Formula	Space group	System	Theory	Remark	Result
TaNb<sub>2</sub>C<sub>3</sub> (tantalum niobium carbide)	P3m1	keeping the TaNb<sub>2</sub>N<sub>3</sub> lattice	r2SCAN+rVV10	doubtful: the average over energy may be far from the value at the Fermi level itself, and can even change the other way	average DOS within approximately ±0.4 eV of the Fermi level 0.592 states/eV per atom
Hf<sub>4</sub>S<sub>2</sub>Se<sub>3</sub>Te<sub>3</sub>	P3m1	-	DFT-r2SCAN	-	average DOS within approximately ±0.4 eV of the Fermi level 0.148 states/eV per atom
filled skutterudite BaFe<sub>4</sub>Sb<sub>12</sub>	-	-	DFT-PBE	doubtful	average DOS within approximately ±0.4 eV of the Fermi level 0.526 states/eV per atom; spin polarization around the Fermi energy -63.86 %
CuAlCr4S8	F-43m	+2% biaxial strain in the (111) plane	DFT-PBEsol	doubtful	average DOS within approximately ±0.4 eV of the Fermi level 0.120 states/eV per atom; spin polarization around the Fermi energy 31.01 %
Ta<sub>3</sub>Nb<sub>4</sub>N<sub>7</sub> (tantalum niobium nitride)	C2/m	at a pressure of 3 GPa	DFT (LDA)	-	average DOS within approximately ±0.4 eV of the Fermi level 0.376 states/eV per atom
Al<sub>4</sub>Zr<sub>2</sub>C<sub>5</sub> (aluminum zirconium carbide)	R-3m	-0.75% (0001) biaxial strain	DFT-PBEsol	-	average DOS within approximately ±0.4 eV of the Fermi level 0.175 states/eV per atom; E(ε) − E(0) 2.017 meV/atom; mean biaxial stress (tension positive) -3.634 GPa
W<sub>2</sub>MoReS<sub>8</sub> (tungsten molybdenum rhenium sulfide)	Pmm2	+0.75% axial strain in the [100] direction	DFT-r2SCAN	-	average DOS within approximately ±0.4 eV of the Fermi level 0.225 states/eV per atom
Ta<sub>10</sub>Ge<sub>3</sub>Si<sub>3</sub>	Fmm2	under uniaxial strain of +2.4% in the [100] direction, other dimensions fixed	DFT (LDA)	-	average DOS within approximately ±0.4 eV of the Fermi level 0.390 states/eV per atom
ReVMo2S8	Pmm2	-	r2SCAN+D3(BJ)	-	average DOS within approximately ±0.4 eV of the Fermi level 0.387 states/eV per atom
Ti<sub>4</sub>Ni<sub>4</sub>GeSi<sub>3</sub>	Pm	at a pressure of 12 GPa	DFT-PBEsol	-	average DOS within approximately ±0.4 eV of the Fermi level 0.484 states/eV per atom
Pb2CGe	Cm	-3% biaxial strain in the (100) plane, other dimensions held	DFT (LDA)	doubtful	average DOS within approximately ±0.4 eV of the Fermi level 0.311 states/eV per atom
WMo<sub>2</sub>N<sub>3</sub> (tungsten molybdenum nitride)	P6<sub>3</sub>/mmc	-	DFT-PBEsol	-	average DOS within approximately ±0.4 eV of the Fermi level 0.451 states/eV per atom
Zr<sub>3</sub>Mo<sub>2</sub>Si<sub>3</sub> (zirconium molybdenum silicide)	P6<sub>3</sub>/mcm	keeping the Zr<sub>3</sub>Ti<sub>2</sub>Si<sub>3</sub> lattice	DFT-PBEsol	-	average DOS within approximately ±0.4 eV of the Fermi level 0.584 states/eV per atom
Ta<sub>3</sub>Nb<sub>3</sub>C<sub>2</sub>N<sub>4</sub>	Cm	at a pressure of 2.5 GPa	DFT-r2SCAN	-	average DOS within approximately ±0.4 eV of the Fermi level 0.326 states/eV per atom
Lu-Cu-Ga compound Lu<sub>2</sub>CuGa<sub>8</sub>	P4/mmm	-	r2SCAN+SOC	-	average DOS within approximately ±0.4 eV of the Fermi level 0.340 states/eV per atom
VSSe	P3m1	keeping the MoSSe lattice	PBE+D3(BJ)	-	average DOS within approximately ±0.4 eV of the Fermi level 0.486 states/eV per atom; spin polarization around the Fermi energy -12.65 %; largest local magnetic moment (spin contribution) 0.795 μ_B
Au-Zn-Ga compound AuZnGa<sub>4</sub>	Pmn2<sub>1</sub>	-	PBE+D4	doubtful: the average over energy may be far from the value at the Fermi level itself, and can even change the other way	average DOS within approximately ±0.4 eV of the Fermi level 0.321 states/eV per atom
TiNb<sub>2</sub>N<sub>3</sub> (titanium niobium nitride)	P4/mmm	-	DFT (LDA)	-	average DOS within approximately ±0.4 eV of the Fermi level 0.462 states/eV per atom
MgZnGa<sub>4</sub>N<sub>4</sub>F<sub>4</sub>	F-43m	-	DFT-PBE	doubtful	average DOS within approximately ±0.4 eV of the Fermi level 0.060 states/eV per atom
CrVO4-type ferric phosphate	-	+1% (001) biaxial strain	DFT-PBEsol	doubtful: the average over energy may be far from the value at the Fermi level itself, and can even change the other way	average DOS within approximately ±0.4 eV of the Fermi level 0.245 states/eV per atom; spin polarization around the Fermi energy -13.98 %
Ti<sub>3</sub>V<sub>2</sub>Si<sub>3</sub> (titanium vanadium silicide)	P6<sub>3</sub>/mcm	-	DFT-PBEsol	-	average DOS within approximately ±0.4 eV of the Fermi level 0.681 states/eV per atom
TaSi5C6	P3m1	-	DFT-r2SCAN	-	average DOS within approximately ±0.4 eV of the Fermi level 0.155 states/eV per atom
Ni<sub>11</sub>Ge<sub>2</sub>Te<sub>4</sub>	P4mm	at a pressure of 8 GPa	r2SCAN+SOC	-	average DOS within approximately ±0.4 eV of the Fermi level 0.637 states/eV per atom
Mn<sub>2</sub>AsCl	P4mm	-	PBEsol+SOC	doubtful	average DOS within approximately ±0.4 eV of the Fermi level 0.341 states/eV per atom
tin ditelluride	Fd-3m	-	DFT (LDA)	-	average DOS within approximately ±0.4 eV of the Fermi level 0.642 states/eV per atom
ZrTaNbN<sub>3</sub> (zirconium tantalum niobium nitride)	C2/c	-	DFT-r2SCAN	-	average DOS within approximately ±0.4 eV of the Fermi level 0.326 states/eV per atom
RhIr<sub>3</sub>O<sub>8</sub> (rhodium iridium oxide)	Cmmm	+3.38% shear deformation between [001] and [010]	DFT-PBEsol	-	average DOS within approximately ±0.4 eV of the Fermi level 0.480 states/eV per atom; E(ε) − E(0) 4.117 meV/atom; σ<sub>shear</sub> 3.693 GPa
ReTi2TaS8	P2/m	-	rev-vdW-DF2	-	average DOS within approximately ±0.4 eV of the Fermi level 0.490 states/eV per atom
Co3C	Pnma	-3.6% uniaxial strain along [100], other dimensions held	DFT-PBEsol	-	average DOS within approximately ±0.4 eV of the Fermi level 1.091 states/eV per atom; spin polarization around the Fermi energy -44.24 %; largest local magnetic moment (spin contribution) 0.935 μ_B; applied uniaxial stress (σ > 0 for tension) -19.21 GPa
Hf<sub>2</sub>Ta<sub>3</sub>WC<sub>6</sub> (hafnium tantalum tungsten carbide)	C2	+2% axial strain in the [100] direction	DFT-PBEsol	-	average DOS within approximately ±0.4 eV of the Fermi level 0.306 states/eV per atom
TaNbW<sub>2</sub>S<sub>8</sub> (tantalum niobium tungsten sulfide)	Pmm2	+4.5% (010) biaxial strain	DFT (LDA)	doubtful	average DOS within approximately ±0.4 eV of the Fermi level 0.394 states/eV per atom
Hf5CoSn3	P63/mcm	-	DFT-PBEsol	-	average DOS within approximately ±0.4 eV of the Fermi level 0.803 states/eV per atom